Computed values

Ta3Co4Al (space group P4/mmm) by EAM (force field) => G_VRH 36.67 GPa, E_VRH 102.4 GPa, elastic modulus C11 161.1 GPa, elastic modulus C12 156.2 GPa, elastic modulus C13 179.2 GPa, elastic modulus C33 253.6 GPa